[ωB97X-D3(BJ)] gas-phase reaction between Ni(acac)2 and SiH2I2 that forms Ni(acac)I and SiH2IOC(CH3)(CHC(CH3)(O)), acac: acetylacetonate (remark: a ground state's spin is unsure): reaction entropy at 298 K and 1 bar = 12.6 J/(mol K), zero-point contribution to the reaction enthalpy = 3.7 kJ/mol
[ωB97X-D3(BJ)] gas-phase silylation reaction Hf(N(CH3)2)4 + SiHCl3 → Hf(N(CH3)2)3(SiCl3) + HN(CH3)2: reaction entropy at 298 K and 1 bar = -14.3 J/(mol K), zero-point contribution to the reaction enthalpy = 13.1 kJ/mol
[ωB97X-D3(BJ)] gas-phase reaction MoF6 + Si(NH2)4 → Mo(NHSi(NH2)3)F5 + HF, second reactant: a molecular model of an amino group; surface modeled: silicon nitride (remark: the new group bends back onto the metal, which a surface may not allow): reaction entropy at 298 K and 1 bar = -31.2 J/(mol K), zero-point contribution to the reaction enthalpy = 0.7 kJ/mol
[ωB97X-D3(BJ)] gas-phase ligand-exchange reaction Al(C2H5)F2 + Zn(C2H5)2 → Al(C2H5)2F + Zn(C2H5)F: reaction entropy at 298 K and 1 bar = -1.5 J/(mol K), zero-point contribution to the reaction enthalpy = -0.8 kJ/mol
[ωB97X-D3(BJ)] abstraction reaction In(CH3)3 + NH2 → In(CH2)(CH3)2 + NH3 in the gas phase: reaction entropy at 298 K and 1 bar = 3.4 J/(mol K), zero-point contribution to the reaction enthalpy = 6.6 kJ/mol
[ωB97X-D3(BJ)] gas-phase proton-transfer reaction Al(CH3)(NH2)Cl + NH3 → Al(NH2)2Cl + CH4: reaction entropy at 298 K and 1 bar = -18.8 J/(mol K), zero-point contribution to the reaction enthalpy = 0.7 kJ/mol
[ωB97X-D3(BJ)] gas-phase proton-transfer reaction Nb(CH3O)Cl4 + CH3OH → Nb(CH3O)2Cl3 + HCl: reaction entropy at 298 K and 1 bar = -26.7 J/(mol K), zero-point contribution to the reaction enthalpy = -9.1 kJ/mol
[ωB97X-D3(BJ)] gas-phase ligand exchange AlH(CH3CH(CH3)O)(CH3) + SiH4 → AlH2(CH3CH(CH3)O) + SiH3CH3: reaction entropy at 298 K and 1 bar = 9.5 J/(mol K), zero-point contribution to the reaction enthalpy = 2.6 kJ/mol
[ωB97X-D3(BJ)] gas-phase oxidative addition MoHCp(CO)2 + CH4 → MoH2(CH3)Cp(CO)2 (remark: the path may end in a higher isomer of the product): reaction entropy at 298 K and 1 bar = -150.3 J/(mol K), zero-point contribution to the reaction enthalpy = 4.2 kJ/mol
[ωB97X-D3(BJ)] W(CO)5 + H2S → WH(SH)(CO)5 (gas phase, oxidative addition) (remark: the path may end in a higher isomer of the product): reaction entropy at 298 K and 1 bar = -139.0 J/(mol K), zero-point contribution to the reaction enthalpy = 5.1 kJ/mol
[ωB97X-D3(BJ)] the gas-phase protolysis WO(CH3O)2Cl2 + CH3OH → WO(CH3O)3Cl + HCl: reaction entropy at 298 K and 1 bar = -3.6 J/(mol K), zero-point contribution to the reaction enthalpy = -10.7 kJ/mol
[ωB97X-D3(BJ)] RhCl(PF3) + CH3OH → RhH(CH3O)Cl(PF3) (gas phase, oxidative addition): reaction entropy at 298 K and 1 bar = -169.0 J/(mol K), zero-point contribution to the reaction enthalpy = -1.3 kJ/mol